With rVV10, we obtain for a neutral O monovacancy (VO) in tetragonal lithium hydroxide [P4/nmm] (relative to the pure elements, supercell of 24 atoms) a defect formation energy of 4.3 eV.